Crystal & Case & Theory & H height above the topmost atoms of the clean surface [Å] & Shortest H–Ta distance [Å] & Shortest H–Al distance [Å] & Bader net atomic charge Q(H) [e] \\
\hline
H absorbed interstitially just under the Al-terminated Al$_3$Ta(110) surface & most stable subsurface site at depths of 2.15 to 4.3 Å, 1.4 H per nm² & rev-vdW-DF2 & -3.80 & 1.83 & 1.93 & -1.08 \\